Simulation summary

Calculations on LiTaCoAl (F-43m, no. 216) with PBEsol yield a G<sub>H</sub> of 109.9 GPa, a VRH-averaged elastic modulus E of 269.6 GPa, an elastic stiffness c11 of 280.0 GPa, an elastic stiffness c12 of 106.2 GPa, an elastic stiffness c44 of 128.7 GPa and a Poisson's ratio (Voigt–Reuss–Hill average) of 0.226.
With PBEsol, we obtain for VInF<sub>3</sub> (Pm-3m, no. 221) a maximum local spin moment of 2.303 μB.
With HSE06, we obtain for a neutral arsenic monovacancy (site 2 of 5) in In<sub>3</sub>Ga<sub>3</sub>PAs<sub>5</sub> (Pm, no. 6) (24-atom cell, from the pure elements) (remark: doubtful: it includes the strain energy of another functional's geometry) an energy of formation of 3.48 eV.
With PBEsol, we obtain for C14 CeOs<sub>2</sub> (P6<sub>3</sub>/mmc, no. 194) an atomic volume of 17.8 A^3/atom.
With HSE06, we obtain for the Ti<sub>2</sub>MoAu(110) surface (Fm-3m, no. 225) (11.1 Å film) (remark: doubtful: it includes the strain energy of another functional's geometry) a specific surface energy of 2.14 J/m².
With r²SCAN+rVV10, we obtain for a sodium atom occupying a nickel lattice site in Ni<sub>2</sub>In<sub>3</sub> (P-3m1, no. 164) (1 in 12) a substitution energy E<sub>sub</sub> of 1.65 eV.
Calculations on the (100) surface of BaGa2Ge2 (Cmcm) (8.8 Å film) with HSEsol yield a calculated energy gap of 0.00 eV.
Calculations on a cadmium atom occupying a gallium lattice site in AuCu<sub>2</sub>GaTe<sub>4</sub> (I-42m, no. 121) (1 in 4) with PBEsol yield a substitution energy E<sub>sub</sub> of 0.51 eV.
Calculations on neutral phosphorus on the palladium site in Ba<sub>8</sub>Pd<sub>3</sub>P (R-3m, no. 166) (24-atom cell) with HSE06 yield a mean density of states in a window of roughly ±0.4 eV centred on E<sub>F</sub> of 0.626 states/eV per atom.
With HSE06, we obtain for the Ni<sub>2</sub>AuIn(100) surface (I-4m2, no. 119) (3.8 Å film) a calculated energy gap of 0.00 eV.
Calculations on a neutral Si vacancy (site 2 of 2) in SrLaRu2Si2 (P4mm) (24-atom cell) with BEEF-vdW yield a mean density of states in a window of roughly ±0.4 eV centred on E<sub>F</sub> of 0.653 states/eV per atom.
With r²SCAN+rVV10+SOC, we obtain for an indium atom occupying a germanium lattice site in GeSb<sub>4</sub>Se<sub>4</sub> (P-3m1, no. 164) (1 in 4) (remark: doubtful: it includes the strain energy of another functional's geometry) a substitution energy E<sub>sub</sub> of -0.72 eV.
With PET-OMat-S (machine-learned potential), we obtain for a neutral aluminum monovacancy (site 2 of 4) in GaAl<sub>2</sub>N<sub>2</sub>P (P1, no. 1) (24-atom cell, from the pure elements) an energy of formation of 3.54 eV.
With HSE06, we obtain for the Pd<sub>2</sub>Te<sub>3</sub>(11-20) surface (R-3m, no. 166) (8.1 Å film) (remark: doubtful: it includes the strain energy of another functional's geometry) a specific surface energy of 0.53 J/m².
With HISS, we obtain for Ni3Ti-type TiPd<sub>3</sub> a mean density of states in a window of roughly ±0.4 eV centred on E<sub>F</sub> of 0.244 states/eV per atom.
Calculations on Hf2Nb3C2N3 (C2/m) with HSE06 (remark: doubtful: it includes the strain energy of another functional's geometry) yield a heat of formation of -1.17 eV atom⁻¹.